hybrid DFT (HSE06) run on CuLa2Ge [Fm-3m, No. 225] finished: calculated E_g = 0.00 eV